DFT results

r2SCAN on HSE06 geometries gives substitutional W on the Hf site in monoclinic HfO$_{2}$ (charge -1, spin 3/2, about C1 symmetry, nucleus: Hf with 7 O at 2.02 to 2.26 Å, 3.35 Å from the atom with the most spin) a site spin magnetisation (Voronoi-cell integration) of 0.017 electrons.

hybrid DFT (HSE06) predicts that a vacant Hf site in zircon-type HfSiO$_{4}$ (charge -3, spin 1/2, about Cs symmetry, nucleus: Hf with 8 O at 1.96 to 2.36 Å, 2.35 Å from the atom with the most spin) (remark: this charge is never the stable one) has a site spin magnetisation (Voronoi-cell integration) of -0.009 electrons, a p-projected spin magnetization within the atom's PAW sphere of -0.001 electrons and a d-orbital spin population in the atom's PAW sphere of -0.008 electrons.